First-principles data

Q: What does MS2 give for the (0001) surface of A-type Y2O3 [P-3m1] (11.6 Å film)?
A: The E_vac − E_CBM is 2.02 eV.
In experiments on Y2O3 (Ia-3), the electron affinity is 1.84 eV.

Task: estimate the PBE result for a (010) slab of ordered Hf0.5Zr0.5O2 [#7] (10.1 Å film).
Answer: E_vac − E_CBM 3.67 eV

Task: estimate the revPBE+D3(BJ) result for a (010) slab of CdHg2Te3 [#44] (13.8 Å film).
Answer: E_vac − E_CBM 4.11 eV

Q: What does WC give for the (11-20) surface of LuF3 [P-3m1] (3.9 Å film)?
A: The E_vac − E_CBM is 1.92 eV.